Computed values

SrAg2SnSe3S (P1), (1-11) surface, ending in 2 Se over SrAg2Sn, from the bulk band edges by HSE06 → electron affinity 4.35 eV
hexagonal La<sub>2</sub>O<sub>3</sub>, fluorine substituting for oxygen by HSE06 → net spin moment (charge +1) 0 μB, net spin moment (charge -1) 0 μB
monoclinic HfO<sub>2</sub> (#14), fluorine interstitial by HSE06 (remark: the host may rearrange around F_i(0); F_i can rearrange into a lower defect) → transition level above valence band (0/-1) 1.28 eV, transition level below conduction band (0/-1) 4.41 eV
O1 S2 Tm2(0 0 1) (#14), S-terminated, with S and O beneath, from the bulk band edges by HSE06 (remark: 4f levels left out) → ionization energy 6.86 eV
Br3 Cs1 Cu2(1 1 0) (#63), Br-terminated, with Cs beneath, from the bulk band edges by HSE06 → electron affinity 2.17 eV
monoclinic ZrO<sub>2</sub> (#14), calcium substituting for zirconium complexed with carbon substituting for oxygen by HSE06 → metastable transition level above valence band (-3/-4) 3.66 eV, metastable transition level below conduction band (-3/-4) 1.55 eV
Mg2 N3 Nb1 (#15), sulfur substituting for nitrogen, site 4e at 0 0.1 0.25 by r²SCAN with HSE06 band edges (remark: further charges may be stable) → unpaired electrons (charge +1) 0.00, unpaired electrons (charge 0) 1
O1 Zn1, indium substituting for zinc complexed with fluorine substituting for oxygen by r2SCAN → binding energy (positive if they attract) (F_O(+1) + In_Zn(+1) → F_O–In_Zn(+2)) -0.71 eV